According to ωB97M-V/SMD//B3LYP-D4, the first transition state in the aqueous cleavage of the In-As bond of InCl2(H2O)-AsH2 (a cluster model of InAs) by water (3 further explicit waters, in pure water, hydrolysis; at this point: H transfer) has a Wiberg bond index (WBI) for the In-As bond to the departing group of 0.76, an IAO net charge q(In) of the central atom of 1.14 e and an IAO partial charge of the leaving arsenic atom of 0.14 e.
According to ωB97M-V/SMD//B3LYP-D4, the fourth transition state in the aqueous cleavage of the In-As bond of In(OH)2(H2O)-AsH2 (a cluster model of InAs) by water (helped by NH3) (3 further explicit waters, etchant at 1 mol/L, a path on which the metal first binds the new group; at this point: In-As breaks) has a Wiberg bond index (WBI) for the In-As bond to the departing group of 0.17, an IAO net charge q(In) of the central atom of 1.53 e and an IAO partial charge of the leaving arsenic atom of 0.17 e.
At the ωB97M-V/SMD//B3LYP-D4 level, the first transition state in the aqueous oxidation of the In-As bond of In(OH)2(H2O)-AsH2 (a cluster model of InAs) by H2O2 (3 further explicit waters, etchant at 1 mol/L, multistep oxidation; at this point: As-O forms, O-O breaks and 2 H transfers) (remark: probably too high, as this functional overestimates saddles with a long O-O bond) shows a Wiberg bond index (WBI) for the In-As bond to the departing group of 0.86, an IAO net charge q(In) of the central atom of 1.36 e and an IAO partial charge of the leaving arsenic atom of 0.05 e.
At the ωB97M-V/SMD//B3LYP-D4 level, the first transition state in the aqueous oxidation of the In-As bond of InCl2(H2O)-AsH2 (a cluster model of InAs) by H2O2 (3 further explicit waters, etchant at 1 mol/L, multistep oxidation; at this point: As-O forms, O-O breaks and 3 H transfers) (remark: probably too high, as this functional overestimates saddles with a long O-O bond) shows a Wiberg bond index (WBI) for the In-As bond to the departing group of 0.87, an IAO net charge q(In) of the central atom of 1.07 e and an IAO partial charge of the leaving arsenic atom of 0.05 e.
At the ωB97M-V/SMD//B3LYP-D4 level, TS3 (InCl2(H2O)-AsH2 + HF, In–As cleavage path, InAs cluster model, aq.) (3 further explicit waters, etchant at 1 mol/L, a path on which the metal first binds the new group; at this point: In-As breaks) (remark: the vibrations don't confirm a saddle) shows a Wiberg bond index (WBI) for the In-As bond to the departing group of 0.10, an IAO net charge q(In) of the central atom of 1.35 e and an IAO partial charge of the leaving arsenic atom of 0.15 e.